Within r2SCAN+rVV10, tetragonal Ga2SnTe (I-42d, #122) (at a temperature of 600 K) is found to have a wavenumber below which modes carry 50% of the heat in a polycrystal with 100 nm grains of 49 cm-1 and a wavenumber below which modes carry 90% of the heat in a polycrystal with 100 nm grains of 91 cm-1. Within r2SCAN, rhombohedral ordered Sr0.5Ca0.5O (R-3m, #166) (at a temperature of 600 K) is found to have a wavenumber below which modes carry 50% of the heat in a polycrystal with 100 nm grains of 104 cm-1 and a wavenumber below which modes carry 90% of the heat in a polycrystal with 100 nm grains of 287 cm-1. orthorhombic ScOBr (Pmmn, #59) (at a temperature of 300 K) was studied in r2SCAN+rVV10, where its wavenumber below which modes carry 50% of the heat in a polycrystal with 100 nm grains equals 129 cm-1 and its wavenumber below which modes carry 90% of the heat in a polycrystal with 100 nm grains equals 434 cm-1. Within r2SCAN, monoclinic SrTaF7 (P21/m, #11) (at a temperature of 300 K) is found to have a wavenumber below which modes carry 50% of the heat in a polycrystal with 100 nm grains of 60 cm-1 and a wavenumber below which modes carry 90% of the heat in a polycrystal with 100 nm grains of 471 cm-1.